Computed values

Q: What does DFT (r2SCAN) give for Na2MgZnF6 in P21/c?
A: The effective mass of holes in the b direction is 13 m_0 and the hole effective mass at 14° from the normal to the ab plane is 34 m_0.

Q: What does DFT (r2SCAN) give for Ba<sub>3</sub>Ag<sub>11</sub> in Immm?
A: The ρλ along the worst axis is 27.2 ×10⁻¹⁶ Ω m².

Task: estimate the r2SCAN+rVV10 result for C<sub>7</sub>H<sub>5</sub>CuN<sub>3</sub>O<sub>2</sub> in Pnma.
Answer: electron density-of-states effective mass 9.2 m_0, electron effective density of states (Nc) at room temperature 7e+20 cm⁻³, gap to the next-higher conduction band in the same spin channel 0.00 eV, spin splitting between the conduction band edges 1.62 eV, hole mass 10 m_0 and effective hole mass for density of states calculations 4.2 m_0

Q: What does DFT (r2SCAN) give for TiFeGe<sub>2</sub> in P4/nmm?
A: The maximum local spin magnetic moment μ<sub>spin</sub> within a sphere is 2.83 μB.

Task: estimate the DFT (r2SCAN) result for YMg<sub>4</sub>Pt<sub>15</sub> in P4/mmm.
Answer: ρλ along the worst axis 14.7 ×10⁻¹⁶ Ω m²

Task: estimate the DFT (r2SCAN) result for Mg<sub>2</sub>RhPt<sub>9</sub> in P4/mmm.
Answer: average net Bader charge per Mg atom 1.66 e, average net Bader charge per Rh atom 0.33 e and average net Bader charge per Pt atom -0.41 e

Q: What does r2SCAN+rVV10 give for NaTc<sub>2</sub>O<sub>2</sub>Cl<sub>6</sub> in Immm?
A: The ΔE<sub>f</sub> is -1.35 eV/atom.

Task: estimate the DFT (r2SCAN) result for Sr<sub>2</sub>YPt<sub>4</sub>Zn<sub>3</sub> in P-4m2.
Answer: bulk modulus B<sub>0</sub> 88 GPa

Task: estimate the DFT (r2SCAN) result for YRh<sub>6</sub>Ge<sub>4</sub> in P-6m2.
Answer: Im ε<sub>inter</sub> at ħω = 3 eV 14 and Im ε<sub>inter</sub> at ħω = 5 eV 9.8

Task: estimate the DFT (r2SCAN) result for SrPt<sub>3</sub>Al<sub>9</sub> in R32.
Answer: ΔE<sub>f</sub> -0.79 eV/atom

Q: What does DFT (r2SCAN) give for La2PdAg3Sn4 in P-4m2?
A: The mean atomic volume is 24.2 Å3/atom.

Task: estimate the r2SCAN+rVV10 result for Tl<sub>2</sub>ScPaSe<sub>4</sub> in P2/m.
Answer: Pa 5f-band center vs. E<sub>F</sub> (occupied states) -1.18 eV, Se 4p PDOS per atom integrated over occupied states 4.5 and Se 4p-band center vs. E<sub>F</sub> (occupied states) -3.83 eV